Calculated properties

- amorphous In-Zn oxide (In:Zn = 2:1), In atom (bonded to 6 O; 3.75 Å from the defect) at an O vacancy holding one H (charge +1; as H on metal; the missing O was bonded to 2 In and 1 Zn; nearest metals Zn at 1.8 Å, In at 2.1 Å, In at 2.6 Å, In at 3.7 Å and Zn at 3.8 Å): r2SCAN meta-GGA (remark: not checked against measurements; a learned potential made the glass; includes a lasting rearrangement of the glass; without the cell's charged background, about 0.2 eV higher per unit of positive charge; with the core hole its sign may differ) initial-state ΔBE(In 1s) vs. the In mean in the defect-free film 0.24 eV, initial-state In 1s core-level binding energy shift relative to the same atom in the defect-free structure 0.01 eV
- (101)-oriented α-cristobalite SiO2 with a single-silanol surface concentration of 4.9 × 10¹⁴ cm⁻², O atom (in a molecule with no bond to the surface; bonded to C and Si; accepting an H bond from O; one of 2 alike) of intact adsorbed SiHMe(OEt)2, coverage = 0.61/nm2: PBEsol ΔSCF on r2SCAN+rVV10 geometries (remark: its lab check passed, but had no case like this) O 1s binding energy (referenced to the vacuum level of the adsorbate-free surface, calibrated to one measured line) 538.26 eV, XPS chemical shift of O 1s from the substrate component 0.32 eV
- bare Si(100) p(2x2) slab with tilted dimers, one impact of a neutral 50 eV Kr atom, at normal incidence, aiming point 0.1 Å from the highest Si atom, line of incidence 0.10 Å from surface Si and 1.82 Å from Si at a depth of 1.4 Å, substrate at 0 K: RPBE on r2SCAN geometries (remark: not checked against measurements; the slab is thin for this impact; not converged with the k-mesh; one trajectory, not a mean) lasting ΔE: relaxed slab with Kr and whatever it lost, at rest, minus pristine slab and free Kr 11.91 eV
- baddeleyite-type HfO2, hafnium–oxygen divacancy (Vac_Hf–Vac_O), O site, CN = 3 (Hf), d_avg = 2.08 Å, M = 0 μB (q = -2), 1 μB (q = -3), metastable at q = -2: HISS (remark: the host also self-traps holes; such values missed their lab check) vertical emission energy for recombination of a valence band hole with the defect in charge state -3 4.30 eV
- gaseous MgCl(NiPr2), name: chloro(diisopropylamido)magnesium: binary-encounter-Bethe (BEB) theory on Hartree-Fock orbitals with an ωB97M-V threshold (remark: not checked against measurements) electron kinetic energy at the ionisation cross-section peak (E_peak) 72 eV
- 3C-SiC [F-43m], Au atom occupying a Si lattice site (Au_Si), 3C polytype, charge -2, spin 1/2, about Cs symmetry, nucleus: C with 4 Si at 1.87 to 1.90 Å, 6.38 Å from the atom with the most spin, mean of 2 alike: r2SCAN on HSE06 geometries (remark: in a test radical the isotropic part was over 25% off the all-electron value) ¹³C Fermi contact term a 16.3 MHz, b(¹³C) (where A∥ = a + 2b) 2.02 MHz
- ZnO [P6_3mc], wurtzite, equibiaxial tensile strain in the (11-20) plane, out-of-plane stress relaxed: r2SCAN meta-GGA ε_zz at ε_xx = ε_yy = 12% -8.3 %, ε_zz at ε_xx = ε_yy = 13% -8.6 %, ε_zz at ε_xx = ε_yy = 13.5% -8.6 %, ε_zz at ε_xx = ε_yy = 14% -8.6 %, ε_zz at ε_xx = ε_yy = 14.2% -8.4 %, ε_zz at ε_xx = ε_yy = 14.5% -8.4 %
- HfSiO4 [I41/amd], Mn on Hf's site, charge 0, spin 3/2, about C2v symmetry, nucleus: O with 1 Si at 1.60 Å and 1 Hf at 2.00 Å, 2.81 Å from the atom with the most spin, mean of 2 alike: DD-PBE0 on HSE06 geometries ¹⁷O A_iso -1.59 MHz, anisotropic part b of the ¹⁷O hyperfine interaction (A∥ = a_iso + 2b) -1.16 MHz, ¹⁷O quadrupole coupling constant -3.54 MHz, net unpaired spin inside the atomic Voronoi polyhedron 0.012 electrons
- the reaction Al(N(CH3)2)(C2H5)2* → Al(N(CH3)2)(C2H5)* + C2H5* on Al-terminated D023-ZrAl3(110): RPBE//rev-vdW-DF2 (remark: this method puts whole depositions too far uphill) ΔE_rxn (species adsorbed separately) -0.43 eV
- β-ZrF4(100) decorated with a single ZrF4 unit, reaction Zr(OH)2* + 2 F* → ZrF2(OH)2(g) at the added Zr atom (originally bonded to 6 F), 1.54 nm² supercell: rev-vdW-DF2//r2SCAN+rVV10 (remark: not checked against measurements) ΔE_des of the etch product 1.85 eV
- the reaction SiH2Cl2* → SiHCl2* + H* on Si-terminated CoSi2(111) precovered with 0.7 iPr-dad per nm², 1.49 nm² cell, iPr-dad: 1,4-diisopropyl-1,4-diazabutadiene: optB88-vdW//rev-vdW-DF2 (remark: the same calculation in rev-vdW-DF2 missed its lab check on clean surfaces' barriers; the saddle is mainly another motion than the bond's breaking) activation barrier relative to the adsorbed reactant 0.44 eV, E_a,rev (from separately adsorbed products) 1.43 eV, transition-state energy referenced to the vapour-phase reactant -0.12 eV
- polar Pca2_1 Hf0.5Zr0.5O2(001) slab between the Ti faces of two TiN(111) electrodes shorted together, 8 cation planes thick, ordered alloy, rock-salt TiN strained to fit the film, single domain, polarization counted from cubic fluorite, with Al in place of all the outermost cations and 1/2 O removed for each outermost cation at its top interface, polarized toward the top interface: RPBE on r2SCAN+rVV10 geometries (remark: the same calculation in HSE06 missed its lab check; an interface reacted) n-type Schottky barrier with polarisation pointing away from the interface 0.77 eV, n-type Schottky barrier with polarisation pointing towards the interface 0.51 eV, hole injection barrier at the electrode from which the polarization points away 3.37 eV, hole barrier height for polarization directed toward the interface 3.63 eV
- polar orthorhombic Hf0.5Zr0.5O2 (space group Pca2_1) with 12.5% of the cations replaced by Al and 6.25% by Mo, zero external stress, one Hf13Zr13Al4Mo2O64 SQS supercell, one domain, index 1 for the long axis and 3 for the polar axis, pointing along P relative to fluorite: DFT-LDA (remark: not checked against measurements) second-order elastic constant C11 283 GPa, second-order elastic constant C22 338 GPa, second-order elastic constant C33 353 GPa, second-order elastic constant C23 103 GPa, second-order elastic constant C13 75 GPa, second-order elastic constant C12 99 GPa
- dissociation of adsorbed SiH3N(CH3)2 into adsorbed N(CH3)2 and SiH3 on Si-terminated NiSi2(111) with 8.7 preadsorbed Cl atoms per nm², supercell area of 1.15 nm²: rev-vdW-DF2 (remark: this method missed its lab check on clean surfaces' barriers; the surface itself rearranges) activation barrier relative to the adsorbed reactant 3.05 eV, transition-state energy referenced to the vapour-phase reactant 2.66 eV
- gaseous BH2(NiPr2), name: (diisopropylamino)borane: ωB97M-V//ωB97X-D3(BJ) (remark: not checked against measurements) adiabatic ionization energy 8.62 eV
- β-Ga2O3 [C2/m], C atom occupying an O lattice site adjacent to a Li atom occupying a Ga lattice site (C_O–Li_Ga), charge +1, spin 1/2, on the Ga site with 6 O at a mean 2.00 Å and the O site with 4 Ga at a mean 2.01 Å, about Cs symmetry, nucleus: Ga with 5 O at 1.91 to 2.00 Å, 3.41 Å from the atom with the most spin, mean of 2 alike: PBEsol on HSE06 geometries (remark: this charge is never the stable one) ⁶⁹Ga quadrupole coupling constant 37.1 MHz, net unpaired spin inside the atomic Voronoi polyhedron 0.005 electrons
- reaction AlH3(N(CH3)3)* → AlH3* + N(CH3)3* on Al-terminated γ-TiAl(110) precovered with 6.6 I per nm², supercell area of 1.37 nm²: harmonic transition-state theory on RPBE//rev-vdW-DF2 (remark: the surface itself rearranges; the layer rearranges into a higher form than its reference, and a lower one may exist; may include a further rebuilding of the surface; any barrier to entering the layer is left out; no saddle, and the path may rise further; may be too fast, as any rise to the separated fragments isn't counted) log10(reaction probability per collision from the gas) at 300 °C, site blocking by the layer ignored -13.6
- biaxially strained GaN(10-10) (−1.5% in plane, otherwise clean), reaction NH3(g) + CH3* → NH2* + CH4(g) (exchange with a surface group; the molecule's H atom bonds to the surface group's C atom, and the rest of the molecule stays on the surface) at a surface Ga atom, H* on an N next to the site, 1.28 nm² cell: rev-vdW-DF2//r2SCAN+rVV10 (remark: not checked against measurements; a higher saddle may lie on the way; the barrier may be largely the molecule's release from another site; the saddle covers only a later part of the step) E_a (relative to the adsorbed state) 1.46 eV, apparent barrier referenced to separated reactants -0.10 eV
- hydrogen loss from adsorbed SiH2Cl (SiH2Cl* → SiHCl* + H*) on the Si/Ti-terminated C54-TiSi2(131) slab with bulk axes a < b < c: rev-vdW-DF2 (remark: this method missed its lab check) activation barrier relative to the adsorbed reactant 0.35 eV
- (CH3)3CNH2* + O* → (CH3)3CNH* + OH* on Mo(110) predosed to 10.7 O per nm², supercell area of 1.12 nm²: rev-vdW-DF2 (remark: this method missed its lab check on clean surfaces' barriers; the layer has a lower arrangement that the search missed; the layer rearranges into a higher form than its reference, and a lower one may exist) ΔE‡ from the separately adsorbed reactants 1.19 eV, E_TS(covered) − E_TS(clean), both relative to the gas phase 0.64 eV
- TaN(100) (cubic, clean, distorted), Cl atom (bonded to Ta of the surface) of reacted GaCl3 (split into Cl2Ga (on Ta) and Cl (on Ta)), coverage = 0.65/nm2: r2SCAN+rVV10 (remark: the thin slab distorts; the surface is metastable, as it has a lower form; other products may be lower) interatomic distance of the Cl-Ta bond (adsorbate to substrate) 2.39 Å, vertical offset Δz from the highest non-H atom of the pre-adsorption surface 1.9 Å
- second transition state of F⁻ attack on the SiO2 model cluster Si(OSiH3)(OH)2-OSiH3 in aqueous solution (Si–O cleavage pathway), 1 further explicit water, etchant at 1 mol/L, associative path; at this point: Si-O breaks: B3LYP-D4/C-PCM length of the Si–O bond to the leaving group 2.383 Å, imaginary frequency (absolute value) 176 1/cm
- exit-channel complex of the gas-phase ZrCl4 + In(CH3)3 → Zr(CH3)Cl3 + In(CH3)2Cl ligand exchange, singlet state: PW6B95-D3(BJ)//ωB97X-D3(BJ) (remark: not checked against measurements) relative enthalpy ΔH at 298 K (isolated reactants taken as zero) -69.7 kJ mol⁻¹
- InGaZnO4 [P2/m], N atom occupying an O lattice site adjacent to a Zn antisite on the Ga site (N_O–Zn_Ga), cation-ordered structure, O site coordinated by 1 Ga + 3 In, average distance 2.15 Å, total magnetic moment 1 μB for q = +3 and 2 μB for q = +2, metastable configuration for q = +2: HSE06 hybrid DFT (remark: it has rearranged away from the named sites; an unsure charge correction; such energies were too low in their lab check) vertical photoionisation energy for electron release from charge state +2 1.26 eV, vertical emission energy for recombination of a valence band hole with the defect in charge state +2 1.76 eV